Computed values

crystal & symmetry & system & theory & remark & overall reaction energy per removed atom [eV] \\
\hline
β-phase PbF$_2$(111) & - & reaction Pb* + 2 F* + Zn(C2H5)2(g) → Pb vacancy + PbF(C2H5)(g) + ZnF(C2H5)(g) at a top Pb atom (originally bonded to 7 F), 1.35 nm² supercell & HSE06-D3(BJ)//r2SCAN+rVV10 & r2SCAN+rVV10 missed its lab check on which materials etch; may include a rearrangement of the surface; the vacancy's form may be peculiar to r2SCAN+rVV10 & 3.48 \\
GaF$_3$(01$\bar{1}$2) with a single GaF$_3$ unit added & - & reaction Ga* + 3 F* + 2 C2H6(g) → GaF(C2H5)2(g) + 2 HF(g) at the added Ga atom (originally bonded to 6 F), 2.01 nm² supercell & RPBE//r2SCAN+rVV10 & r2SCAN+rVV10 missed its lab check on which materials etch & 2.64 \\
F-terminated m-HfO$_2$($\bar{1}$11) (18.3 F nm⁻²) & - & reaction Hf* + 4 F* + HCOOH(g) → Hf vacancy + HfF3(HCOO)(g) + HF(g) at a top Hf atom (originally bonded to 6 F; already out on the surface, 6.3 Å from its lattice site), on a reconstructed surface, cell area 1.31 nm² & r2SCAN+rVV10 & this method missed its lab check on which materials etch; the surface has many rebuilt forms, and lower ones may exist; the surface is metastable, as it has a lower form & 2.77 \\
MnCl$_2$(10$\bar{1}$4) & - & reaction Mn* + 2 Cl* + 2 PEt3(g) → Mn vacancy + MnCl2(PEt3)2(g) at a top Mn atom (originally bonded to 5 Cl), 1.58 nm² supercell & ωB97M-V//r2SCAN+rVV10 & not checked against measurements & 0.68 \\
Co(0001) surface with an adatom & - & reaction Co* + 2 HCOOH(g) → Co(HCOO)2(g) + H2(g) at the added Co atom (originally bonded to 3 Co), 1.31 nm² supercell & rev-vdW-DF2//r2SCAN+rVV10 & not checked against measurements & 0.97 \\
CuCl(110) & - & reaction Cu* + Cl* + CH4(g) → Cu vacancy + Cu(CH3)(g) + HCl(g) at a top Cu atom (originally bonded to 3 Cl), 1.60 nm² cell & RPBE//r2SCAN+rVV10 & r2SCAN+rVV10 missed its lab check on which materials etch; the whole slab distorted, so it may not be the real surface & 2.85 \\
bulk SnF4 & I4/mmm & etch reaction SnF4(s) + NH3(g) → SnF3(NH2)(g) + HF(g) & r2SCAN+rVV10 & - & 2.46 \\
glassy ZrF$_4$ & - & reaction Zr* + 4 F* + 3 SiH4(g) → Zr vacancy + ZrH3F(g) + 3 SiH3F(g) at a top Zr atom (originally bonded to 6 F), 1.39 nm² supercell & rev-vdW-DF2//r2SCAN+rVV10 & r2SCAN+rVV10 missed its lab check on which materials etch; one site of one small amorphous model & 6.09 \\
β-phase ZrF$_4$(100) with a single added ZrF$_4$ unit & - & reaction Zr* + 4 F* + 2 HBr(g) → ZrF2Br2(g) + 2 HF(g) at the added Zr atom (originally bonded to 6 F), 1.54 nm² supercell & r2SCAN+rVV10 & this method missed its lab check on which materials etch & 2.39 \\
bulk CdF2 & Fm-3m & etch reaction CdF2(s) + NH3(g) → CdF2(NH3)(g) & RPBE//r2SCAN+rVV10 & only r2SCAN+rVV10 has a lab check's verdict & 0.96 \\
NiCl2(10-14) with one added NiCl2 unit & - & reaction Ni* + 2 Cl* + DME(g) → NiCl2(DME)(g) (DME = 1,2-dimethoxyethane) at the added Ni atom (originally bonded to 4 Cl), 1.44 nm² cell & rev-vdW-DF2//r2SCAN+rVV10 & not checked against measurements & 0.16 \\
BaF$_2$(111) & - & reaction Ba* + 2 F* + 2 H(Me2amd)(g) → Ba vacancy + Ba(Me2amd)2(g) + 2 HF(g) (Me2amd = N,N'-dimethylacetamidinate) at a top Ba atom (originally bonded to 7 F), 1.48 nm² supercell & ωB97M-V//r2SCAN+rVV10 & r2SCAN+rVV10 missed its lab check on which materials etch & 7.52 \\